Computed values

Calculations on Sr2SnSbP2 in P4mm, tetragonal with GGA-PBE yield a lattice constant a of 4.415 Å, a lattice constant c of 8.957 Å, a density of 4.543 g/cm³, a mean distance to the nearest neighbour of 2.677 Å and a mean distance from Sb to its nearest neighbour of 2.479 Å.